Fe5B3 [I4/mcm, tetragonal], double counting: fixed, kelvin: 600 by r2SCAN+DMFT at 600 K with a fixed double counting, paramagnetic -> DMFT gap in the paramagnetic phase 0.0 eV, maximum persistent local magnetic moment along one axis in the paramagnetic state (DMFT) 0.86 Bohr magnetons, maximum instantaneous local moment along a single axis (DMFT) 1.93 Bohr magnetons